- hexagonal ScPtGa (P63/mmc): HSE06 volume 17.1 Å³/atom
- trigonal TlCdBiCl6 (P312): PET-OMAD-S (machine-learned potential) lowest optical phonon at the zone centre (negative if imaginary) 24.52 cm⁻¹